According to DFT (PBE), zirconium titanium silicide (ZrTiSi$_{4}$) (space group Amm2, no. 38) (uniaxial strain ε = -1% along [010]) has a mean atomic volume of 15.5 Å3/atom.